DFT results

In4AuBa5 (space group P4/mmm) by DFT-r2SCAN => Ba 5p orbital occupancy per atom 6.0, Ba 5p-band center vs. E_F (occupied states) -14.09 eV, Au 5d orbital occupancy per atom 9.9, Au 5d-band center vs. E_F (occupied states) -4.32 eV, In 5s orbital occupancy per atom 1.7, In 5s-band center vs. E_F (occupied states) -5.01 eV
Ag3Br5 (space group P-1) by r²SCAN+rVV10 => effective hole mass 17° away from the [11−1] direction 0.64 m₀, hole effective mass at 14° from the b axis 2.2 m₀, effective hole mass along a direction 26° from the a axis 3.0 m₀
TiGaBa2S5 (space group Cmc2_1) by r²SCAN+rVV10 => mean Ti spin magnetic moment including the spin polarization it induces 1 μ_B
Hg2GeSiP4 (space group I-4) by r²SCAN shifted to the HSE06 gap => computed absorption onset relative to the band gap 0.24 eV, direct absorption onset at α = 10 μm⁻¹ 2.35 eV, direct-transition absorption coefficient α(589 nm) 4.7 per μm, theoretical maximum power conversion efficiency of a 0.5 μm thick solar cell from direct absorption 26.7 %
V4AlC2 (space group Cmcm) by DFT-r2SCAN => ε_2^inter(3 eV) 16, ε_2^inter(5 eV) 11
Sr3Mn2TaO9 (space group P-3m1) by r²SCAN+SOC => μ_orb of Mn (spins ∥ [0.50 1 0.52]) -0.024 μ_B, μ_orb of Mn (spins ∥ [0.50 1 −0.96]) -0.012 μ_B
PuRh2Na3S6 (space group C2/m) by r²SCAN shifted to the HSE06 gap => computed absorption onset relative to the band gap 0.12 eV, direct absorption onset at α = 10 μm⁻¹ 1.84 eV, direct-transition absorption coefficient α(589 nm) 20 per μm, theoretical maximum power conversion efficiency of a 0.5 μm thick solar cell from direct absorption 25.5 %
ZrAu2Te3 (space group C2/m) by r²SCAN+rVV10 => electron band mass 0.70 m₀
UO2Br2 (space group Pnma) by r²SCAN shifted to the HSE06 gap+SOC => static refractive index n(0) 2.15, ε_∞ 4.61, index of refraction n for 589 nm light 2.49, long-wavelength birefringence 0.356, Δn at 589 nm 0.813, direct absorption onset at α = 1 μm⁻¹ 2.30 eV
IrTbGe (space group Pnma) by DFT-r2SCAN => ε_2^inter(0.5 eV) 26, ε_2^inter(0.75 eV) 22, ε_2^inter(1 eV) 26, ε_2^inter(1.25 eV) 24, ε_2^inter(1.5 eV) 20, ε_2^inter(2 eV) 13
BaP (space group Pbca) by r²SCAN+rVV10 shifted to the HSE06 gap => computed absorption onset relative to the band gap 0.20 eV, direct absorption onset at α = 10 μm⁻¹ 1.95 eV, direct-transition absorption coefficient α(589 nm) 16 per μm, theoretical maximum power conversion efficiency of a 0.5 μm thick solar cell from direct absorption 27.5 %
InAuAg2Mg2Sc2 (space group P-4m2) by DFT-r2SCAN => bulk modulus 81 GPa
Zn2Ag5Ba5 (space group C2/m) by DFT-r2SCAN => average volume of barium atoms by Bader partitioning 31.4 Å^3, average volume of silver atoms by Bader partitioning 36.8 Å^3, average volume of zinc atoms by Bader partitioning 25.1 Å^3
TaCrLaO6 (space group P-31c) by r²SCAN+U => average partial charge on lanthanum by Bader partitioning 2.31 e, average partial charge on chromium by Bader partitioning 2.10 e, average partial charge on tantalum by Bader partitioning 3.00 e, average partial charge on oxygen by Bader partitioning -1.23 e
KMnPuBr6 (space group P-31c) by r²SCAN+U+rVV10 => E_f -1.7 eV atom⁻¹
C12H9CdCl2N3 (space group P-1) by r²SCAN+rVV10 => E_f -0.2 eV atom⁻¹
HfSr4N4 (space group P-1) by DFT-r2SCAN => single-crystal elastic constant C44 33.0 GPa, single-crystal elastic constant C55 31.9 GPa, single-crystal elastic constant C66 35.9 GPa, single-crystal elastic constant C14 8.0 GPa, single-crystal elastic constant C15 13.4 GPa, single-crystal elastic constant C16 -1.9 GPa
Y8SiBi3Te4 (space group R-3m) by r²SCAN+rVV10 => ε_2^inter(3 eV) 8.2, ε_2^inter(5 eV) 9.8
NbHfLaN3 (space group P2_1/m) by DFT-r2SCAN => ω_p 2.55 eV, rms electron group velocity at E_F 3.25 ×10⁵ m/s, resistivity–mean free path product (ρλ) 25.5 ×10⁻¹⁶ Ω m², minimum plasma frequency 1.83 eV, maximum plasma frequency 3.18 eV, electrical resistivity times electron mean free path (ρ·λ) for transport along the best axis 16.3 ×10⁻¹⁶ Ω m²
Ta3C2 (space group P-3m1) by DFT-r2SCAN => unscreened plasma energy of the conduction electrons 4.41 eV, minimum unscreened plasma energy over polarizations 3.86 eV, energy of the lowest plasmon mode 22.93 eV, α_s (opaque sample) 44 %, VLT (10 nm film) 23 %, spectral width of the indefinite-permittivity range 0.00 eV
MgCuAu3 (space group C2/c) by DFT-r2SCAN => V_zz at the Mg nucleus -0.41 ×10²¹ V/m², Mg quadrupolar asymmetry parameter η_Q 0.99, absolute value of the nuclear quadrupole coupling constant of magnesium 1.97 MHz, max. NQR freq. (Mg) 0.521 MHz, V_zz at the Cu nucleus -1.40 ×10²¹ V/m², Cu quadrupolar asymmetry parameter η_Q 0.50
Ni3Ca2O8 (space group C2/m) by r²SCAN+U => V_zz at the Ca nucleus -4.71 ×10²¹ V/m², Ca quadrupolar asymmetry parameter η_Q 0.07, absolute value of the nuclear quadrupole coupling constant of calcium 4.65 MHz, max. NQR freq. (Ca) 0.995 MHz
SbB2O4F (space group P3_2) by DFT-r2SCAN => K/μ 1.44, v_l 5.82 km s⁻¹, transverse sound velocity 3.49 km s⁻¹, Debye-averaged speed of sound 3.86 km s⁻¹, θ_Debye 524 K, minimum lattice thermal conductivity 1.5 W m⁻¹ K⁻¹
Ga2Cu3Ti3 (space group Pmmm) by DFT-r2SCAN => volume per atom 14 Å3/atom
Sn2ZnLa6 (space group P-62m) by DFT-r2SCAN => bulk modulus 45 GPa
C10H8Br2CdN2 (space group C2/c) by r²SCAN+rVV10 shifted to the HSE06 gap => refractive index (589 nm, 25° from c) 1.69, n_b(589 nm) 1.96, refractive index for 589 nm light polarised at an angle of 42° to the a-axis 2.15
Zn2Ir2LaB (space group P4/mmm) by DFT-r2SCAN => optical absorption per unit volume of a small spherical particle in water between 400 and 700 nm 13 μm²/μm³, optical absorption per unit volume of a small spherical particle in water between 700 and 1350 nm 6.5 μm²/μm³
BaAsTeO6 (space group P312) by DFT-r2SCAN => magnetic moment at the Te site 0.10 μ_B, magnetic moment at the O site 0.08 μ_B
Sn4Au2Pt (space group C2/m) by DFT-r2SCAN (remark: metallic, and in good metals electrons carry most of the heat) => K/μ 2.71, v_l 3.45 km s⁻¹, transverse sound velocity 1.71 km s⁻¹, Debye-averaged speed of sound 1.92 km s⁻¹, θ_Debye 201 K, minimum lattice thermal conductivity 0.47 W m⁻¹ K⁻¹
In7Au (space group Fm-3m) by DFT-r2SCAN => N(E_F) 0.37 per eV per atom
Pt3Ir2V3 (space group Immm) by DFT-r2SCAN => ω_p 3.26 eV, rms electron group velocity at E_F 3.08 ×10⁵ m/s, resistivity–mean free path product (ρλ) 16.6 ×10⁻¹⁶ Ω m², minimum plasma frequency 2.37 eV, maximum plasma frequency 3.70 eV, electrical resistivity times electron mean free path (ρ·λ) for transport along the best axis 13.4 ×10⁻¹⁶ Ω m²
Sn2In2Pd (space group I4_1/amd) by DFT-r2SCAN => ω_p 5.68 eV, rms electron group velocity at E_F 8.50 ×10⁵ m/s, resistivity–mean free path product (ρλ) 13.9 ×10⁻¹⁶ Ω m², minimum plasma frequency 4.82 eV, maximum plasma frequency 6.06 eV, electrical resistivity times electron mean free path (ρ·λ) for transport along the best axis 12.4 ×10⁻¹⁶ Ω m²